DFT results

Bi2 O2 S1 (Pnnm, #58), (001) surface plane, film 5.7 angstroms in thickness; LDA (remark: doubtful: it includes the strain energy of another functional's geometry); surface energy 1.08 J m-2
Ag1 Mg1 Sc4 Zn2 (R-3m, #166), (11-20) surface plane, film 7.2 angstroms in thickness; r²SCAN+SOC (remark: doubtful: it includes the strain energy of another functional's geometry); surface energy 1.32 J m-2
Mn2FeCo (R3m), (11-20) surface, 4.9 Å film; GGA-PBEsol (remark: doubtful); surface energy 3.16 J m-2
TaNb2W8 (C2/m), (001) surface, 13.7 Å film; vdW-DF-cx (remark: doubtful: it includes the strain energy of another functional's geometry); surface energy 4.08 J m-2